C15 YAl2 was studied in r2SCAN-L, where its density of states within about 0.4 eV of the Fermi level equals 0.516 states/eV per atom. ZrPd2Ga (space group P6_3/mmc) was studied in SCAN, where its density of states within about 0.4 eV of the Fermi level equals 0.482 states/eV per atom. CoNiInSb (space group Pmn2_1) was studied in vdW-DF-C09, where its density of states within about 0.4 eV of the Fermi level equals 0.772 states/eV per atom. Zr2SnPt (space group Amm2) (SL with (m, n) = (3, 3)) was studied in HSE12s (remark: doubtful: the k-mesh, or the interpolation on it, may be too coarse), where its density of states within about 0.4 eV of the Fermi level equals 0.498 states/eV per atom. Within LDA, ScTiGe (space group P4/nmm) is found to have a density of states within about 0.4 eV of the Fermi level of 0.914 states/eV per atom. Within WC, NbRu2Al (space group P4/mmm) is found to have a density of states within about 0.4 eV of the Fermi level of 0.230 states/eV per atom. NbPd3 (space group Pmmn) was studied in PBEsol, where its density of states within about 0.4 eV of the Fermi level equals 0.584 states/eV per atom. Within PBEsol, IrSn2 (space group Fm-3m) is found to have a density of states within about 0.4 eV of the Fermi level of 0.435 states/eV per atom.